ωB97X-D3(BJ) predicts that gaseous SiEt2⁺ (doublet, cation of: diethylsilicon) has a Si Hirshfeld charge of 0.58 e, a least positive Hirshfeld charge on one ethyl ligand of 0.16 e, a most positive Hirshfeld charge on one ethyl ligand of 0.26 e, a Hirshfeld spin population ρ_spin(Si) of 0.71, a lowest Hirshfeld spin population on one ethyl ligand of 0.14 and a highest Hirshfeld spin population on one ethyl ligand of 0.15.

ωB97X-D3(BJ) predicts that gaseous SiMe2I2⁺ (doublet, rearranged, cation of: diiododimethylsilane) has a Si Hirshfeld charge of 0.38 e, a q_Hirshfeld per I atom of 0.26 e, a Hirshfeld spin population ρ_spin(Si) of 0.01 and a Hirshfeld ρs per I atom of 0.50.